First-principles data

## R-phase bismuth ferrite, Bi-site Ge, 1 in every 6 substituted
DFT (PBE) results
lattice constant a: 5.527 Å
lattice constant c: 14.04 Å
mean distance from the doped site to its 6 nearest neighbours: 1.997 Å
change in volume per atom: -3.025 %